- β-Si₃N₄, complex formed by the nitrogen vacancy and the silicon vacancy, charge +1, spin 1, on the N site with 3 Si at a mean 1.73 Å, about C1 symmetry, nucleus: N with 2 Si at 1.71 to 1.72 Å, 3.02 Å from the atom with the most spin: r2SCAN on HSE06 geometries ¹⁴N nuclear quadrupole coupling constant 4.15 MHz, ∫(ρ↑ − ρ↓) dV over the atom's Voronoi cell 0.731 electrons
- amorphous In-Ga-Zn oxide (In:Ga:Zn = 10:1:1), O atom (bonded to 3 In and 1 Ga; 2.47 Å from the defect) at interstitial H (charge +1; as a hydroxyl; nearest metals In at 2.5 Å, In at 2.6 Å, In at 2.7 Å, In at 2.9 Å and In at 3.1 Å): HSE06 on r2SCAN geometries (remark: such values missed their lab check; a learned potential made the glass; includes a lasting rearrangement of the glass) C_Q(¹⁷O) 2.79 MHz
- cubic Co (space group Fm3̄m), suspended 0.48 nm diameter [100]-oriented nanowire, longitudinal transport at 300 K, 6 atoms per period: r2SCAN on rescaled PBEsol geometries (remark: not checked against measurements) ballistic conductance G with a rigid -0.2 eV shift of the Fermi level 3.02 G₀, ballistic conductance G with a rigid -0.1 eV shift of the Fermi level 3.20 G₀, ballistic conductance G with a rigid +0.1 eV shift of the Fermi level 3.55 G₀, ballistic conductance G with a rigid +0.2 eV shift of the Fermi level 3.59 G₀
- hydroxylated monoclinic HfO2(-111), with 2.3 terminal OH and 2.3 bridging OH per nm², reaction O-H* + O-HfCl3* → (O)2HfCl2* + HCl (later ligand exchange; following O-H* + HfCl4 → O-HfCl3* + HCl; the grafted Hf is bonded to two O and one OH of the surface), 1.31 nm² cell: r2SCAN+rVV10 transition-state Bader charge of the reacting O atom -1.26 e, transition-state Bader charge of the reacting H atom 0.40 e, transition-state Bader charge of the reacting Cl atom -0.37 e
- wurtzite GaN (space group P63mc), Ca on Ga's site next to a vacancy of N, net spin 1 μB at charge +1 and 0 μB at charge 0: r²SCAN (remark: from an extrapolated curve; such values missed their lab check) lattice relaxation energy in charge state +1, starting from the relaxed structure of charge state 0 0.72 eV, Huang–Rhys factor in charge state +1, starting from the geometry of charge state 0 31
- tetragonal PdSrGe₃ (space group I4mm), r2SCAN-relaxed structure: LAK + Boltzmann transport with a constant relaxation time (remark: the same calculation in r2SCAN missed its lab check on Hall coefficients for a constant mean free path; a component's sign depends on the scattering that is assumed) ordinary low-field Hall coefficient R_H for B ∥ a at 295 K (negative for electrons) 2.06 ×10⁻¹⁰ m³/C, normal Hall coefficient at 295 K in a weak magnetic field parallel to c (negative for n-type conduction) 3.62 ×10⁻¹⁰ m³/C, direction-averaged ordinary low-field Hall coefficient R_H at 295 K (negative for electrons) 2.58 ×10⁻¹⁰ m³/C
- orthorhombic Pd₃Ti₂ (space group Cmcm), r2SCAN-optimized geometry, lattice parameters a > b > c: LAK ballistic-limit conductance per cross-sectional area, current crossing the (001) plane 0.469 ×10¹⁵ S/m², ballistic-limit conductance per cross-sectional area, current crossing the (100) plane 0.362 ×10¹⁵ S/m², ballistic-limit conductance per cross-sectional area, current crossing the (010) plane 0.455 ×10¹⁵ S/m², ballistic-limit conductance per cross-sectional area, current crossing the (110) plane 0.449 ×10¹⁵ S/m², ballistic-limit conductance per cross-sectional area, current crossing the (101) plane 0.465 ×10¹⁵ S/m², ballistic-limit conductance per cross-sectional area, current crossing the (011) plane 0.471 ×10¹⁵ S/m²
- a-In–Ga–Zn–O with cation ratio In:Ga:Zn = 1:3:6, O atom (neighbours Ga at 1.85 Å (which has 3 O), Zn at 1.99 Å (4 O), In at 2.17 Å (5 O); 2.41 Å from the defect) at an O vacancy (charge 0; the missing O was bonded to 1 In, 2 Ga and 1 Zn; nearest metals Ga at 1.7 Å, Ga at 1.7 Å, Zn at 1.8 Å, In at 2.7 Å and Ga at 3.2 Å): r²SCAN (remark: not checked against measurements; a learned potential made the glass; with the core hole its sign may differ) initial-state contribution to the O 1s binding energy shift from the average over O atoms in the defect-free film 0.27 eV, O 1s binding energy shift in the initial-state approximation, relative to the same atom without the defect 0.18 eV
- ZnEt2 adsorbed on bare Cu(111), coverage 0.67 per nm², intact: vdW-DF2 (remark: the same calculation in r2SCAN+rVV10 missed its lab check; at best metastable, as a reacted form is lower in r2SCAN+rVV10) binding energy to the surface (negative if bound) -0.48 eV
- α-quartz SiO₂, complex formed by a fluorine-on-oxygen substitution and the silicon vacancy, most stable geometry for each charge state: HSE (remark: not checked against measurements) formation enthalpy change ΔH_f of the defect (q = +1, E_F = E_VBM) at -1.5% hydrostatic volumetric strain -30 meV, formation enthalpy change ΔH_f of the defect (q = +1, E_F = E_VBM) at +1.5% hydrostatic volumetric strain 38 meV, change in defect formation energy at -2% biaxial strain in the (001) plane for charge state +1, with the Fermi level at the VBM -132 meV, ΔE_form (-1% strain, uniaxial stress ∥ [100], q = +1, E_F at VBM, most stable orientation) -117 meV, ΔE_form (+1% strain, uniaxial stress ∥ [100], q = +1, E_F at VBM, most stable orientation) -22 meV
- bond scission in adsorbed CCCC to give 2 C2* on the Al/Rh-terminated surface of RhAl(110): r2SCAN+rVV10//rev-vdW-DF2 (remark: not checked against measurements) ΔE_r (each adsorbed species calculated separately) -0.68 eV
- a-InGaZnO (In:Ga:Zn = 3:1:2) with one O atom replaced by N, O site coordinated by two Zn (1.93, 2.22 Å) and two In (2.17, 2.26 Å) in the pristine host: HSE06 (relaxed in HSE06) (remark: a learned potential made the glass; not checked against measurements, and a related check on crystals missed; one site in one model) effective two-electron correlation energy (U_eff) 0.08 eV
- reaction Ir(C2H4)2(acac)* + H* → Ir(C2H4)2* + Hacac* on Ir(111), Hacac: acetylacetone (enol), acac: acetylacetonate: harmonic transition-state theory on rev-vdW-DF2 (remark: this method missed its lab check on barriers; only an estimate, as no saddle converged) log10 of the forward rate coefficient in s⁻¹ per surface site at 200 °C, for unit coverages of the reactants 10.7, log10 of the forward rate coefficient in s⁻¹ per surface site at 300 °C, for unit coverages of the reactants 11.3, log10 of the forward rate coefficient in s⁻¹ per surface site at 400 °C, for unit coverages of the reactants 11.7, log10 of the reverse reaction rate per site in s⁻¹ at unit coverages and 300 °C 7.3
- the gas-phase ion-pair formation e⁻ + AsCl2(SMe) → AsCl2⁺ + SMe⁻ + e⁻: PBE0-D3(BJ)//ωB97X-D3(BJ) (remark: not checked against measurements) thermochemical threshold at 0 K 9.45 eV
- formation of AlH₃* and N(CH₃)₃* from AlH₃(N(CH₃)₃)* on the (111)-oriented Ni surface: r2SCAN+rVV10//rev-vdW-DF2 (remark: this method puts whole depositions too far uphill) ΔE_r (each adsorbed species calculated separately) 0.76 eV
- reaction Mo((CH3)3CN)(N(CH3)2)* → Mo((CH3)3CN)* + N(CH3)2* on Si-terminated Mo3Si(110): RPBE//rev-vdW-DF2 (remark: this method puts whole depositions too far uphill) ΔE_r (each adsorbed species calculated separately) 0.48 eV
- adsorbed NH₃ + adsorbed I → adsorbed NH₂ + adsorbed HI on Al-terminated Al₃Ta(110): rev-vdW-DF2 (remark: not checked against measurements) ΔE_r (each adsorbed species calculated separately) 1.10 eV
- hcp-Ti(0001)/bcc-W(110) interface, stacking listed from the bottom, 14:15 coincidence supercell, up to 1% strain, close-packed rows aligned: r²SCAN (remark: an idealized interface) out-of-plane layer separation Δz across the W-on-Ti interface 2.26 Å, minimum Ti–W separation between the underlying Ti and the overlying W 2.70 Å
- low-density a-InGaZnO₄ (ρ = 5.24 g/cm³), O atom (bonded to 1 In and 2 Ga at 1.81 to 2.20 Å), sample 3, generated by quenching, no defect introduced: LAK on r2SCAN geometries (remark: such values missed their lab check; a learned potential made the glass; the sign means little, as η is near 1) C_Q(¹⁷O) 4.33 MHz
- the gas-phase dissociation SiCl2(NEt2)⁺ → SiCl2⁺ + NEt2: ωB97M-V//ωB97X-D3(BJ) (remark: not checked against measurements) dissociation energy at 0 K 5.30 eV
- initially bare CoSi2(111), ending in a Si-Co-Si trilayer, after adsorbing 0.9 H per nm², reaction 1/2 H2(g) → H(surface), 1.10 nm² cell: RPBE//r2SCAN+rVV10 (remark: not checked against measurements) coverage-averaged reaction energy, 0 → this coverage -0.39 eV
- free pair of neutral cobalt and mercury atoms, lowest state identified, spin-unrestricted SCF: scalar-relativistic r2SCAN net unpaired electron count at an internuclear distance of 0.8 Å 1, net unpaired electron count at an internuclear distance of 0.9 Å 1, net unpaired electron count at an internuclear distance of 1.2 Å 3, net unpaired electron count at an internuclear distance of 1.3 Å 1, net unpaired electron count at an internuclear distance of 1.4 Å 1, net unpaired electron count at an internuclear distance of 1.8 Å 3
- Si-I, substitutional cobalt, N↑ − N↓ equivalent to 1 μB at q = 0 and 2 μB at q = -1: r²SCAN (remark: may be a broken-symmetry spin state; the carrier changes its orbital on the way; from an extrapolated curve; such barriers missed their lab check, and real ones can be far lower) classical barrier for electron capture at charge state 0 (configuration-coordinate diagram) 0.10 eV
- loss of one H atom from adsorbed 2,4-pentanedionate to give CH₃C(O)CHC(CH₂)O(a) and H(a) on Mo(321), acac: acetylacetonate: rev-vdW-DF2 breaking C-H bond distance at the TS 1.46 Å, abs(ν_imag) at the TS, rigid slab 933 cm^-1, total net Bader charge of the adsorbed species in the TS geometry -1.61 e, ZPE(TS) − ZPE(reactant state) -0.12 eV